Simulation summary

## Ti3NP in I4/mcm
r²SCAN results
formation energy from the elements: -1.27 eV/atom

## trigonal VMoW2Te8 in P3m1
MS0 results
remark: doubtful: it includes the strain energy of another functional's geometry
formation energy from the elements: -0.19 eV/atom

## CaZn7O12 in Im-3
GGA-PBEsol results
formation energy from the elements: -1.03 eV/atom

## cubic PbPtTi in F-43m
PET-OMAD-S (machine-learned potential) results
formation energy from the elements: -0.52 eV/atom

## monoclinic MnLiI4 in P2/m
HSE results
remark: doubtful: it includes the strain energy of another functional's geometry
formation energy from the elements: -0.88 eV/atom

## orthorhombic Ga6Fe6Mn in Immm
r²SCAN results
formation energy from the elements: -0.16 eV/atom

## K3SiTe3 in C2/m
SevenNet-0 (machine-learned potential) results
formation energy from the elements: -0.86 eV/atom

## cubic CdRbF3 in Pm-3m
GGA-PBEsol results
formation energy from the elements: -2.43 eV/atom